Calculated properties

Formula	Symmetry	Case	Functional	Remark	Result
Rh	Fm-3m, No. 225	surface step with line direction [011] on the (100) plane, single-layer height, without reconstruction	DFT-PBEsol	the same calculation in r2SCAN+rVV10 missed its lab check	step formation energy per length (extrapolated to an isolated step from terraces 4.0 to 14.7 Å wide) 83.0 meV/Å
Ru	P63/mmc, No. 194	A-B-A-B sequence of close-packed steps on the (0001)-oriented surface, single-layer height, without reconstruction	LDA on rescaled PBEsol geometries	the same calculation in r2SCAN+rVV10 missed its lab check; not converged with the slab's thickness or the k-mesh	step formation energy per length (extrapolated to an isolated step from terraces 4.7 to 14.0 Å wide) 238.9 meV/Å
Ir	Fm-3m, No. 225	surface step with line direction [011] on the (100) plane, single-layer height, without reconstruction	RPBE on rescaled PBEsol geometries	the same calculation in r2SCAN+rVV10 missed its lab check; not converged with the slab's thickness or the k-mesh	step formation energy per length (extrapolated to an isolated step from terraces 4.1 to 14.9 Å wide) 47.9 meV/Å